Calculated properties

DFT-HSE06 predicts that substitutional gold adjacent to an interstitial oxygen atom in diamond cubic silicon (space group Fd-3m, cubic) (N↑ − N↓ equivalent to 1 μB at q = 0 and 0 μB at q = -1) (remark: such values missed their lab check) has a PL band width W(0 K) for electron capture by the 0 state of 0.11 eV and an emission bandwidth at 0 K for hole capture by a center of charge -1 of 0.12 eV.
DFT-HSE06 predicts that a magnesium atom occupying a silicon lattice site adjacent to a silicon-on-carbon antisite in 4H-silicon carbide (on the quasi-cubic site of C and the quasi-cubic site of Si, net spin 1 μB at charge -1 and 0 μB at charge -2) (remark: the pair isn't bound at some charges; such values missed their lab check) has an emission bandwidth at 0 K for hole capture by a center of charge -2 of 0.36 eV.